At the DFT (r2SCAN) level, SnAu<sub>2</sub>La<sub>2</sub>Si (space group P3m1, No. 156) shows a CIE L* of 72, a CIELAB a* of 4, a CIE b* of 1 and a colour coordinate C* (CIELAB) of 4.
According to r²SCAN+SOC, Fr<sub>2</sub>Te<sub>5</sub> (space group C2/m, No. 12) has a valence-band spin splitting Δ<sub>v</sub> of 0.00 meV, a spin-splitting coefficient α<sub>VB</sub> of 0.00 eV Å, a conduction-electron spin splitting of 0.00 meV and a linear spin-splitting coefficient of the conduction band of 0.00 eV Å.
According to DFT (r2SCAN), Zr2IrGa (space group P21/m) has an imaginary part of the interband dielectric function at 3 eV of 15 and an imaginary part of the interband dielectric function at 5 eV of 11.
At the hybrid DFT (HSE06) level, In3CrCl6 (space group R-3c) shows a calculated minimum direct band gap of 2.31 eV.